Computed values

The recoil ejection of CuH from the surface of initially bare Cu(111), then modified (added H: 4.6 per nm²) (kick along the outward normal to the group CuH as a whole with ligands that it shared with its neighbours, which has 9 Cu-Cu, 1 Cu-H and 2 H-Cu bonds to the surface and whose Cu lies 0.91 Å below the highest atom, 0.66 nm² cell at 0 K) was studied in DFT (r2SCAN) (remark: this method missed its lab check on differences between elements' cohesive energies), where its frozen-geometry removal energy E<sub>rem</sub> of neutral CuH equals 5.01 eV.

Within r2SCAN+rVV10 on r2SCAN geometries, the recoil ejection of C from the surface of 4H-SiC(0001), with one H on each top Si atom (kick 50° from the outward normal at a random open azimuth to the C atom, which has 4 C-Si bonds to the surface and lies 2.10 Å below the highest atom, 0.98 nm² cell at 0 K) (remark: not checked against measurements) is found to have a single-point removal energy of neutral C with no geometry optimization of 13.32 eV.

Within PBEsol on r2SCAN geometries, the recoil ejection of SiF2(OH) from the surface of rearranged form of amorphous SiO2 with free OH, then modified (added HF: 5.5 per nm²) (kick along the outward normal to the group SiF2(OH) as a whole, which has 1 Si-O bond to the surface and whose Si lies 1.40 Å below the highest atom, 1.45 nm² cell at 0 K) (remark: not checked against measurements; a learned potential made the glass) is found to have a frozen-geometry removal energy E<sub>rem</sub> of neutral SiF<sub>2</sub>(OH) of 7.62 eV.

The recoil ejection of H2O from the surface of (-111) surface of monoclinic HfO<sub>2</sub>, hydroxylated with 2.3 terminal and 2.3 bridging OH groups per nm², after addition of 0.8 HCl per nm² (H<sub>2</sub>O with 1 O-Hf bond to the surface given a translational kick straight out along the normal, its O starting 0.59 Å under the highest atom, in a 1.31 nm² cell at 0 K) was studied in DFT (r2SCAN) (remark: not checked against measurements), where its frozen-geometry removal energy E<sub>rem</sub> of neutral H<sub>2</sub>O equals 1.82 eV.